AuO4Sb [Cmmm] by r²SCAN+rVV10 → V_zz at the Au nucleus -27.4 ×10²¹ V/m², η_Q(Au) 0.61, absolute value of eQV_zz/h at the gold nucleus 363 MHz, highest NQR transition frequency for Au 192 MHz
yttrium gold oxide YAuO3 [Pbcm] by DFT (r2SCAN) → V_zz at the Au nucleus 21.3 ×10²¹ V/m², η_Q(Au) 0.02, absolute value of eQV_zz/h at the gold nucleus 282 MHz, highest NQR transition frequency for Au 141 MHz
L12 FePt3 [Pm-3m] by r²SCAN with spin–orbit coupling → MAE density 0.45 MJ/m³, magneto-crystalline anisotropy energy E_MCA 0.16 meV per magnetic atom; vs experiment: FePt3 (chemically disordered, Fm-3m): magnetic anisotropy constant 0.006 MJ/m³ (film, uniaxial Ku, disordered by ion irradiation)
lithium manganese hafnium sulfide Li2MnHfS4 [P2/m] by r²SCAN with spin–orbit coupling → orbital magnetic moment of manganese with spins along [1 0 0.15] 0.003 μ_B, orbital magnetic moment of manganese with spins along [0.18 0 1] 0.006 μ_B
titanium tin oxide Ti3Sn7O20 [Cmmm], Sb-on-Sn substitution, 4l site at (0, 0.5, 0.1), under the defect's most favorable growth conditions by r²SCAN with HSE06 band edges → formation energy at the VBM for charge state 0 0.27 eV
Ba-Pt compound Ba7Pt3 [P63mc] by DFT (r2SCAN) → V_zz at the Pt nucleus 10.3 ×10²¹ V/m², η_Q(Pt) 0.00
Ba-Ni-Au compound Ba8Ni2Au [C2/m], gold-197 Mössbauer spectra by DFT (r2SCAN) → Au quadrupole splitting 0.98 mm/s, V_zz at the Au nucleus 8.60 ×10²¹ V/m², η_Q(Au) 0.70
strontium calcium telluride Sr2CaTe3 [P-3m1], p-type transport by HSE06 with spin–orbit coupling → (PF/τ)_max (300 K) 5.2 ×10¹⁰ W/(m K² s), (PF/τ)_max (600 K) 14 ×10¹⁰ W/(m K² s), (PF/τ)_max (900 K) 23 ×10¹⁰ W/(m K² s)
Fe-Ir compound Fe7Ir [P4/mmm], iridium-193 Mössbauer spectra by DFT (r2SCAN) → Ir quadrupole splitting 0.06 mm/s
Y4Ru3Pt [Pmmm] by DFT (r2SCAN) → V_zz at the Pt nucleus 18.1 ×10²¹ V/m², η_Q(Pt) 0.03
chromium manganese ruthenium silicide CrMnRuSi [I-4m2], ruthenium-99 Mössbauer spectra by DFT (r2SCAN) → Ru isomer shift relative to Ru metal -0.22 mm/s, eQV_zz(Ru) -0.19 mm/s, V_zz at the Ru nucleus -2.45 ×10²¹ V/m², η_Q(Ru) 0.00
AsHgRbSe3 [P21/m] by r²SCAN+rVV10 → V_zz at the Hg nucleus 15.8 ×10²¹ V/m², η_Q(Hg) 0.81
Mn2FeO4 [C2/c] by r²SCAN+U → E_hull 8 meV atom⁻¹, density ρ 4.87 g/cc
pyrochlore O7Ti2Y2, geometry: r2SCAN by G0W0@r²SCAN, plus r²SCAN's shift by spin-orbit coupling → calculated VBM–CBM gap 4.59 eV
lithium tantalum fluoride LiTaF6 [R-3], Hf-on-Ta substitution by r²SCAN with HSE06 band edges (remark: further charges may be stable) → Franck-Condon shift d_FC for capture of an electron by a center of charge 0 2.23 eV
NiSb/InAlAs2 (001) Schottky contact by r²SCAN with HSE06 band edges (remark: this method failed a lab check: a barrier's change between two contacts on one III–V crystal; this method failed a lab check: a barrier's change between two nitrides or other such compounds on Si or Ge) → electron injection barrier 0.57 eV, hole injection barrier 0.79 eV